DFT results

1. Al9O (space group P3m1): r²SCAN+rVV10 Wulff-averaged surface energy 0.69 J m⁻², area fraction of the dominant facet family in the Wulff shape 57 %, particle flatness (Wulff model) 2.78, elongation ratio of the Wulff shape 1, Wulff shape sphericity Ψ 0.74, formation energy of a 5 nm nanoparticle -0.352 eV atom⁻¹
2. Mn6Sn2C (space group Fm-3m), face: (1 0 0): DFT (r2SCAN) Wulff-averaged surface energy 1.08 J m⁻², particle flatness (Wulff model) 1, elongation ratio of the Wulff shape 1, formation energy of a 5 nm nanoparticle 0.053 eV atom⁻¹, A({100})/A_total from the Wulff construction 4 %